First-principles data

HSE predicts that the (110) surface of Sr5Si2N6 (space group C2/c) (ending in N over Sr, from the bulk band edges) has a conduction band minimum below the vacuum level of 0.18 eV.
r²SCAN gives a dilute Mn solute in TiPt8 (space group I4/mmm) (remark: it replaces Ti) a ΔH_soln (at solute saturation) of -0.02 eV, a volume change of -0.1 Å³ per solute atom and a solute magnetic moment of 4.1 μB.
HSE predicts that the BaCaF6Mg(10-10) surface (space group P-31c) (terminated by Ca (out of CaMg) over 2 F, 2 F, Mg (out of CaMg) and 2 F, from the bulk band edges) has a VBM depth below vacuum of 8.46 eV.
HSE predicts that F on O's site next to Si on In's site in bixbyite In2O3 (space group Ia-3) (remark: shallow levels aren't counted) has an equilibrium charge state over the whole gap of 2 e.
r2SCAN with HSE06 band edges predicts that S vacancy in MgBeS2 (space group I-42d) has a zero-phonon energy for hole capture at a centre of charge +1 of 2.11 eV, a Franck–Condon shift for hole capture at charge +1 of 1.31 eV, an average phonon energy for hole capture in charge state +1 of 32 meV, a S (Huang–Rhys, lower bound) for h⁺ capture at q = +1 of 41.0, a classical barrier height Eb for nonradiative h⁺ capture at q = +1 of 0.12 eV and an Eem (radiative h⁺ capture, initial charge +1) of 0.79 eV.
HSE predicts that the Ga2Ru(111) surface (space group Fddd) (terminated by Ga over Ga and Ru, from the bulk band edges) has a conduction band minimum below the vacuum level of 3.48 eV.
HSE predicts that interstitial H in zinc-blende AlAs (space group F-43m) (remark: shallow levels aren't counted) has a most positive stable net charge of 1 e and a min. stable charge state of -1 e.
DD-RSH-CAM predicts that V(C) in C22H8F8 (space group P-1) (site 2i at 0.37 0.57 0.68) has an ε(0/-1) − Ev of 4.09 eV, an Ec − ε(0/-1) of 0.79 eV, an ε(-1/-2) − Ev of 4.42 eV and an Ec − ε(-1/-2) of 0.46 eV.
HSE gives C on B's site next to a vacancy of N in BN (space group F-43m) (remark: C_B–v_N(-2) can rearrange into a lower defect; the host may rearrange around C_B–v_N(-2); C_B–v_N can rearrange into a lower defect) an ε(0/-2) − Ev of 4.86 eV and an Ec − ε(0/-2) of 0.93 eV.
HSE gives As migration by the interstitial mechanism in ZrO2 (monoclinic, charge -1) (remark: this method missed its lab check) a ΔEm for migration in the (1 0 0) plane of 1.57 eV.
r2SCAN with HSE06 band edges predicts that Va(O) in CuMgO4V (space group Cmcm) (site 8g at 0.25 0.02 0.25, in the growth that favours it most) (remark: further charges may be stable) has a formation energy in the +2 charge state with the Fermi level at the valence band maximum of 0.58 eV, a formation energy in the +1 charge state with the Fermi level at the valence band maximum of 2.12 eV and a formation energy in the 0 charge state with the Fermi level at the valence band maximum of 3.53 eV.
r²SCAN predicts that the O20Sn9Ti(10-1) surface (space group C2/m) (terminated by 5 O over TiSn9O10, from the bulk band edges) has a VBM depth below vacuum of 7.98 eV.
r2SCAN+rVV10 with HSE06 band edges gives interstitial Sb in Sb2Te3 (space group C2/m) (remark: further charges may be stable; From another starting structure this defect rearranged the whole cell, so a lower form exists, its energies are upper limits, and its levels may be wrong) an ε(+3/+1) − Ev of 0.23 eV and an Ec − ε(+3/+1) of 0.29 eV.
r2SCAN+U+rVV10 predicts that Mn2O6Pd (space group C2/m) has a layer thickness z_max − z_min from atomic coordinates of 1.98 Å, a lattice strain on going from bulk to free-standing monolayer of -0.3 %, a basal spacing of the crystal of 4.37 Å and a distance of closest approach between atoms of different layers of 2.85 Å.
r2SCAN+rVV10 gives the BiCLa3(001) surface (space group Pnma) (terminated by La over Bi) a mean tensile surface stress (τ11 + τ22)/2 of 0.3 N/m.
r²SCAN gives Y and Zn on each other's sites in Y3ZnN (space group Pnma) (charge: 0) an energy cost of swapping two nearby atoms of 4.74 eV.
r²SCAN gives the (100) surface of Ni7Pt (space group Fm-3m) (ending in 4 Ni over Ni3Pt and, on the other side, ending in Ni3Pt over 4 Ni) a surface energy γ̄ (mean of top and bottom surfaces) of 2.43 J/m2 and a mean direction-averaged surface stress (tensile positive) of 2.0 N/m.
HSE predicts that the AgAlSSe(11-1) surface (space group Cc) (terminated by Ag over S, from the bulk band edges) has a conduction band minimum below the vacuum level of 3.59 eV.
r²SCAN gives the CsF4Sb(201) surface (space group Pbam) (terminated by a half layer of F over F) a shift of the outer F atoms toward the vacuum, relative to the slab midplane of -0.30 Å.
HSE predicts that Si(Hf)-Mg(Hf) in monoclinic HfO2 has a total magnetization for charge state q = -2 of 0 μB.
DD-RSH-CAM predicts that H(i) in AuCa2Sb (space group Fm-3m) has an ε(+1/0) − Ev of 0.18 eV and an Ec − ε(+1/0) of 0.00 eV.
HSE predicts that Nb(Mo) in In2MoO10Te2 (space group P2_1/c) has an ε(+1/-1) − Ev of 1.55 eV and an Ec − ε(+1/-1) of 2.37 eV.
r²SCAN predicts that the NiP2Zr2(10-10) surface (space group P6_3/mmc) (terminated by P (out of Zr2P) over 2 Zr (out of Zr2P) and Ni2P2) has a shift of the outer P atoms toward the vacuum, relative to the slab midplane of -0.11 Å.
r2SCAN with HSE06 band edges gives S(Cl) in BaCl2·H2O (space group Pnma) (site 4c at 0.38 0.25 0.83) (remark: further charges may be stable) an ε(+3/+1) − Ev of 0.68 eV, an Ec − ε(+3/+1) of 5.94 eV, an ε(+1/0) − Ev of 2.16 eV, an Ec − ε(+1/0) of 4.46 eV, an ε(0/-1) − Ev of 2.43 eV and an Ec − ε(0/-1) of 4.19 eV.